| formula | system | method | remark | Ru-O Mayer bond order (new bond in the product) |
|---|---|---|---|---|
| the gas-phase reaction Ru(cymene) + Si(OH)4 → RuH(OSi(OH)3)(cymene) | second reactant: a molecular model of a silanol, in a model with no Si-H; surface modeled: silica; cymene: p-cymene | ωB97X-D3(BJ) | the new group bends back onto the metal, which a surface may not allow | 0.48 |